{"formula": "Cu(001) on Mg-ended KMgF3(001) (cubic perovskite structure)", "xc": "r2SCAN+rVV10", "remark": "this method failed a lab check: a work of adhesion's change between two substrates", "separation work [J m⁻²]": 0.500, "adhesion energy W_ad (capped at twice the metal's surface energy) [J m⁻²]": 0.500, "contact angle θ [°]": 139}
{"formula": "F-43m cadmium telluride (110) with a R-3m RbLaO2(10-14) overlayer", "xc": "r2SCAN+rVV10", "ideal work of separation (W_sep) [J m⁻²]": 0.410, "shortest interatomic distance across the interface [Å]": 2.13, "interface dipole (ID) [eV]": -1.64}
{"formula": "Fm-3m potassium iodide (110) with a P6_3/mmc manganese bismuth (10-10) overlayer", "xc": "r2SCAN+rVV10", "shortest interatomic distance across the interface [Å]": 2.84, "interface dipole (ID) [eV]": 1.25}
{"formula": "copper(111)/monazite-structured lanthanum phosphate (010) stack", "xc": "r2SCAN+rVV10 with HSE06 band edges", "n-type Schottky barrier [eV]": 3.62}